PBEsol run on C2 Si1 Ta1 [P3m1], (0001) biaxial strain, ε = -1.2% finished: density of states within about 0.4 eV of the Fermi energy = 0.297 states/eV per atom, energy relative to the unstrained structure = 5.026 meV/atom, direction-averaged in-plane stress σip (positive for tension) = -5.452 GPa
PBEsol run on Ga2 In1 N6 Sc3 [C2/c] finished: configurational energy (C2 ordering taken as zero) = -7.276 meV/atom
PBE run on GeSe, sheet, -1.5% biaxial strain in its plane (remark: without LO-TO splitting) finished: highest optical phonon frequency at Γ = 222 1/cm
r2SCAN+rVV10 run on As3 N1 S12 Zr2 [Pm] (remark: doubtful) finished: hole effective mass (harmonic mean over directions) = 0.971 m0
PET-OMAD-S (machine-learned potential) run on Ir4 Si4 Ta2 Ti1 Zr1 [Pm] finished: atomic volume = 15 Å^3/atom
MACE-MPA-0 (machine-learned potential) run on Hf1 O6 Pb1 Sr2 [P4/mmm] finished: atomic volume = 15 Å^3/atom
r²SCAN run on C1 N1 Nb1 W1 [Pm] finished: ΔHf = -0.4 eV/atom
r²SCAN run on titanium dibromide (TiBr2), free-standing 2D crystal, -1.2% uniaxial strain along the shortest lattice vector finished: ionization potential (IP) = 4.6 eV
PET-MAD-S 1.6 (machine-learned potential) run on Al2 N1 P1 [P3m1] finished: lowest optical-branch frequency at the BZ center (negative for an imaginary mode) = 170.3 1/cm
PBEsol run on Fe2 O5 Sr3 [Immm] finished: atomic volume = 13 Å^3/atom
PBE run on B6 Ru21 V2 [Fm-3m] finished: unit cell dimension a = 11.27 angstrom
PBE run on ferroelectric orthorhombic zirconia, -3.6% biaxial (100) strain at constant perpendicular cell length finished: energy relative to the unstrained structure = 44.50 meV/atom, direction-averaged in-plane stress σip (positive for tension) = -17.12 GPa
vdW-DF run on Ge1 S2 Sn1 [Pmn21] finished: hole effective mass (harmonic mean over directions) = 0.449 m0, G_VRH = 13.21 GPa, Young's modulus (Voigt–Reuss–Hill average) = 32.57 GPa, Poisson's ratio (Voigt–Reuss–Hill average) = 0.233
PBEsol run on Ba1 Hf2 O6 Sr1 [Amm2] finished: electron effective mass = 0.46 m0
PBEsol run on C6 Mo1 Nb1 W4 [P-6m2], -3% biaxial (0001) strain at constant perpendicular cell length finished: density of states within about 0.4 eV of the Fermi energy = 0.243 states/eV per atom, energy relative to the unstrained structure = 57.99 meV/atom, direction-averaged in-plane stress σip (positive for tension) = -31.48 GPa
PBE run on CsMoF3 [Pm-3m] finished: density of states within about 0.2 eV of the Fermi energy = 0.165 states/eV per atom, spin polarization around the Fermi energy = 99.84 %, maximum site-projected spin moment = 4.116 Bohr magnetons
HSE06 run on cadmium pyrophosphate (Cd2P2O7) [C2/m], keeping the Cd2V2O7 lattice finished: calculated E_gap = 3.8 eV
GFN1-xTB (tight binding) run on In4PAs3 [R3m], +4.5% biaxial strain in the (0001) plane finished: atomic volume = 29 Å^3/atom
EAM (force field) run on Co1 Ni2 Pd1 [C2/m], +1% strain applied along the [100] axis finished: energy relative to the unstrained structure = 0.700 meV/atom, uniaxial stress σ (positive in tension) = 1.839 GPa
PET-OMat-S (machine-learned potential) run on Co3 Ge1 Mo3 Si2 Sn1 [Pm] finished: atomic volume = 15 Å^3/atom
PET-OMat-S (machine-learned potential) run on Co2 Rh1 [C2/m], -3% [010] uniaxial strain, lateral dimensions fixed finished: energy relative to the unstrained structure = 8.569 meV/atom, uniaxial stress σ (positive in tension) = -8.038 GPa
PBEsol run on nickel disilicide (NiSi2) [I4/mmm] finished: DOS at the Fermi level = 0.569 states/eV per atom, mean magnitude of the group velocity on the Fermi surface = 6.314 10⁵ m/s, total energy relative to the CaF₂-type structure = 373.2 meV/atom
r²SCAN run on Cu2 Ni1 [I4/mmm] (remark: doubtful) finished: density of states within about 0.2 eV of the Fermi energy = 0.534 states/eV per atom
PBE run on TiFeSn3 [Cmce] finished: maximum site-projected spin moment = 2.220 Bohr magnetons